According to HSE06, Sn substituting for In (site 1 of 2) in YScIn2N4 (P4mm) (1 in 8) has a computed widest gap near the Fermi level of 1.510 eV and a computed gap between filled and empty levels of 0.000 eV.
According to TM, a slab cut parallel to the (110) plane of PdCd (about 11 Å thick, with Ag for the outermost Cd) (remark: doubtful) has a density of states within about 0.2 eV of the Fermi level of 0.323 states/eV per atom.
According to B3LYP, In8PAs3Sb4 (Pm) has a computed gap between filled and empty levels of 0.195 eV.
At the PBEsol level, a slab cut parallel to the (010) plane of CN (about 11 Å thick) shows a work function of 4.17 eV.